Simulation summary

Compound  Symmetry  System  Theory  Strain normal to the plane (at 13.1% shear strain) [%]  Strain normal to the plane (at 14% shear strain) [%]  Strain normal to the plane (at 15.8% shear strain) [%]  Strain normal to the plane (at 17.5% shear strain) [%]
copper (Cu)  Fm3̄m, #225  shear plane (111), shear direction [112̄], isotropic tension held at 2 GPa, remaining stresses relaxed, with the hydrostatically expanded crystal as the stress and strain reference  r2SCAN  0.3  0.3  0.3  0.3